First-principles data

1. wurtzite AlN [P6_3mc], complex of hydrogen at an interstitial site and boron incorporated on the aluminum sublattice, charge -1, Cs symmetry, local vibrational mode: the 2nd highest of 5, a bend or wag of H across its bond to B: r²SCAN kinetic energy distribution (KED) fraction for the H atom in the defect 0.97, inclination to the c axis of the motion of the hydrogen atom in the defect 89 °
2. amorphous In-Ga-Zn oxide (In:Ga:Zn = 3:2:1), O atom (bonded to 2 In and 1 Ga at 1.85 to 2.12 Å), defect-free, quenched sample 2: HSE06 on r2SCAN geometries (remark: such values missed their lab check; a learned potential made the glass) ¹⁷O QCC (C_Q) 4.52 MHz
3. isolated neutral Cu–Sn diatomic system, lowest electronic state found, relative to the separated-atom limit: scalar-relativistic ωB97M-V (remark: not checked against measurements) interaction potential at an internuclear distance of 0.3 Å 8988.3 eV, interaction potential at an internuclear distance of 0.35 Å 6033.3 eV, interaction potential at an internuclear distance of 0.4 Å 4218.7 eV, interaction potential at an internuclear distance of 0.45 Å 3032.7 eV, interaction potential at an internuclear distance of 0.5 Å 2162.5 eV, interaction potential at an internuclear distance of 0.6 Å 1152.4 eV
4. cubic ScAl [Pm-3m], V_Sc–F complex, F with 2 Al and 3 Sc neighbors: PBEsol on rescaled r2SCAN geometries (remark: not checked against measurements) interstitial F–vacancy binding energy without zero-point correction (positive = attractive) 0.31 eV, F–vacancy binding energy (relative to interstitial F, positive for attraction, with r2SCAN ZPE correction) 0.30 eV
5. the reaction WOCl3* → WOCl2* + Cl* on Si-terminated tetragonal WSi2(112): optB88-vdW//rev-vdW-DF2 (remark: the same calculation in rev-vdW-DF2 missed its lab check; the surface itself rearranges) activation energy from the adsorbed reactant 0.10 eV
6. gas-phase dissociation MnMe(CO)4 → Mn(CO)4 + CH3: PBE0-D3(BJ)//ωB97X-D3(BJ) (remark: not checked against measurements; a ground state's spin is unsure) bond strength (BDE, 0 K) 2.05 eV
7. gas-phase reaction SiH3(OSiH3) → SiH3 + OSiH3: a collision-limit estimate on r2SCAN-D4//PBE0-D3(BJ) (remark: not checked against measurements) log10 of an upper bound on the high-pressure rate constant in s⁻¹ at 200 °C -36.9, log10 of an upper bound on the high-pressure rate constant in s⁻¹ at 300 °C -27.2, log10 of an upper bound on the high-pressure rate constant in s⁻¹ at 400 °C -20.4
8. Al7BN8 [Cm], Zr on Al's site, an ordered alloy, on the 4b site with 4 N neighbours at a mean 1.90 Å: r²SCAN (remark: the spin is unsure) N_unpaired (q = +1) 0.0, N_unpaired (q = 0) 1, N_unpaired (q = -1) 0.0, Zr local moment for q = 0 (PAW sphere) 0.27 μ_B
9. a-InGaZnO4 at a low density of 5.53 g/cm³, Zn atom (bonded to 4 O; to 3 O without the defect; 2.27 Å from the defect) at interstitial H (charge -1; as a hydroxyl; nearest metals Zn at 2.3 Å, Zn at 2.4 Å, Ga at 3.0 Å, In at 3.0 Å and Zn at 3.0 Å): LAK on r2SCAN geometries (remark: such values missed their lab check; a learned potential made the glass; metals trap two of the electrons, and in HSE06 such forms are almost never as stable as charge +1; includes a lasting rearrangement of the glass) QCC C_Q for Zn-67 -13.1 MHz
10. gaseous CH2OMe⁻, rearranged, anion of: methoxymethyl radical: ωB97M-V//ωB97X-D3(BJ) spin multiplicity of the ground state 1
11. non-crystalline Ga-Zn oxide of metal composition Ga:Zn = 1:2, metal atom (of those within 4 Å) whose 1s level changes most at an O vacancy (charge +2): r2SCAN ΔSCF (remark: not checked against measurements; a learned potential made the glass; without the cell's charged background, about 0.2 eV higher per unit of positive charge; some sites include a lasting rearrangement of the glass) ΔE_B(Zn 2p) relative to the Zn average in the defect-free film (mean of 6 sites where the atom is Zn) 0.59 eV, ΔE_B(Zn 2p) relative to the Zn average in the defect-free film (minimum of 6 Zn sites) 0.17 eV, highest zinc 2p binding-energy shift among the 6 sites occupied by zinc, with that element's mean in the defect-free film taken as zero 1.09 eV
12. amorphous Si3N4 surface with 4.3 NH2 nm⁻² and 4.3 NH nm⁻², reaction N-H* + SiH3(NSi2H6) → N-SiH2(NSi2H6)* + H2, lateral cell area: 1.16 nm²: r2SCAN+rVV10 (remark: this method missed its lab check on barriers; a lower path may exist; an unconfirmed saddle; its edge-sharing tetrahedra may be unusually reactive; one patch of a glass that a learned potential made; the slab has a lower form) ΔE‡ (from the adsorbed state) 0.95 eV, E_TS relative to the separated reactants 0.26 eV